Simulation summary

- amorphous Rh65Ta35, melt-quenched, atoms at rest: PBEsol + Kubo-Greenwood (remark: the same calculation in r2SCAN missed its lab check on glasses; a learned potential made the glass) zero-temperature resistivity 166 μΩ-cm
- copper dialuminide [I4/mcm], randomly placed S atoms on Al sites, mean over directions with stationary atoms, defect-to-lattice-site ratio 6.2:100, or 9% of the aluminum positions: LDA + Kubo-Greenwood on PBEsol geometries (remark: many defects may have changed form on relaxing) ρ_0 54.0 μΩ-cm, concentration-normalised residual resistivity of the defects 8.7 μΩ cm per % of sites
- molybdenum [Im3̄m], randomly placed W atoms on Mo sites, defect-to-lattice-site ratio 12.0:100, frozen ions, orientationally averaged: LDA + Kubo-Greenwood on PBEsol geometries (remark: the extrapolation to zero broadening is over 20% unsure; spin-orbit coupling, which is left out, would probably raise it) ρ_0 0.63 μΩ-cm, concentration-normalised residual resistivity of the defects 0.052 μΩ cm per % of sites
- ruthenium aluminide [Pm3̄m], randomly placed Pd atoms on Ru sites, mean over directions with stationary atoms, defect-to-lattice-site ratio 2.8:100, or 6% of the ruthenium positions: PBEsol + Kubo-Greenwood ρ_0 5.9 μΩ-cm, concentration-normalised residual resistivity of the defects 2.1 μΩ cm per % of sites